DD-PBE0 on HSE06 geometries run on InGaZnO4 (P2/m), F on O's site next to Li on Zn's site, Ga and Zn ordered in rows, charge +1, spin 1/2, on the O site with 3 In and 1 Zn at a mean 2.12 Å, about Cs symmetry, nucleus: Ga with 5 O at 1.85 to 2.09 Å, 1.97 Å from the atom with the most spin, mean of 2 alike (remark: the isotropic part lacks core polarization) finished: isotropic hyperfine parameter a(⁶⁹Ga) = -66.4 MHz, axial hyperfine coupling constant b of ⁶⁹Ga (with A∥ = a + 2b) = -1.02 MHz
r²SCAN on HSE06 geometries run on GaP (gallium(III) phosphide), Ga_i, charge 0, spin 1/2, about Cs symmetry, nucleus: Ga with 4 P at 2.33 to 2.38 Å, 2.93 Å from the atom with the most spin (remark: this charge is never the stable one; the state is in doubt; the isotropic part lacks core polarization; in a test radical the isotropic part was over 25% off the all-electron value) finished: isotropic hyperfine parameter a(⁶⁹Ga) = 77.3 MHz, axial hyperfine coupling constant b of ⁶⁹Ga (with A∥ = a + 2b) = 0.46 MHz
DD-PBE0 on HSE06 geometries run on wurtzite GaN (P63mc), interstitial O, charge -1, spin 1/2, about Cs symmetry, nucleus: Ga with 4 N at 1.83 to 1.97 Å, 1.83 Å from the atom with the most spin (remark: this charge is never the stable one; the isotropic part lacks core polarization) finished: isotropic hyperfine parameter a(⁶⁹Ga) = -85.5 MHz, axial hyperfine coupling constant b of ⁶⁹Ga (with A∥ = a + 2b) = 3.76 MHz
r²SCAN on HSE06 geometries run on β-Ga2O3 (C2/m), N on O's site next to a vacancy of Ga, charge -1, spin 1/2, on the Ga site with 4 O at a mean 1.84 Å and the O site with 3 Ga at a mean 1.87 Å, about C1 symmetry, nucleus: Ga with 6 O at 1.89 to 2.14 Å, 4.28 Å from the atom with the most spin (remark: this charge is never the stable one; the isotropic part lacks core polarization; in a test radical the isotropic part was over 25% off the all-electron value) finished: isotropic hyperfine parameter a(⁶⁹Ga) = 10.3 MHz, axial hyperfine coupling constant b of ⁶⁹Ga (with A∥ = a + 2b) = 1.29 MHz
r²SCAN on HSE06 geometries run on alpha-quartz SiO2 (P3221), B on Si's site next to Ga on Si's site, charge -1, spin 1/2, about C1 symmetry, nucleus: Ga with 4 O at 1.78 to 1.91 Å, part of the defect, 1.91 Å from the atom with the most spin (remark: the isotropic part lacks core polarization; in a test radical the isotropic part was over 25% off the all-electron value) finished: isotropic hyperfine parameter a(⁶⁹Ga) = -81.7 MHz, axial hyperfine coupling constant b of ⁶⁹Ga (with A∥ = a + 2b) = 1.92 MHz
PBEsol on HSE06 geometries run on GaAs (gallium(III) arsenide), C_i, charge 0, spin 1, about Cs symmetry, nucleus: Ga with 1 C at 1.97 Å and 3 As at 2.43 to 2.54 Å, 1.97 Å from the atom with the most spin, the higher in isotropic coupling's size of 2 such (remark: the isotropic part lacks core polarization) finished: isotropic hyperfine parameter a(⁶⁹Ga) = 103 MHz, axial hyperfine coupling constant b of ⁶⁹Ga (with A∥ = a + 2b) = 4.32 MHz
PBEsol on HSE06 geometries run on Si (silicon), B_Si–Ga_Si pair, charge -1, spin 1/2, about C3v symmetry, nucleus: Ga with 1 B at 2.32 Å and 3 Si at 2.42 to 2.43 Å, part of the defect, 2.32 Å from the atom with the most spin (remark: probably depends on the cell's size; the isotropic part lacks core polarization) finished: isotropic hyperfine parameter a(⁶⁹Ga) = 24.6 MHz, axial hyperfine coupling constant b of ⁶⁹Ga (with A∥ = a + 2b) = 25.1 MHz